Calculated properties

crystal & space group & system & theory & remark & directionally averaged hole effective mass (harmonic mean) [m0] \\
\hline
anatase-type tin dioxide & I4$_{1}$/amd, #141 & - & DFT-PBEsol & doubtful & 3.224 \\
scandium aluminate & R3c, #161 & - & revPBE & - & 1.101 \\
Ge2Si3 & R3m & +3% biaxial strain in the (0001) plane, other dimensions held & DFT (LDA) & doubtful: the gap is so narrow that the bands may be inverted & 0.128 \\
lanthanum scandate & P3m1, #156 & - & DFT-PBE & - & 2.019 \\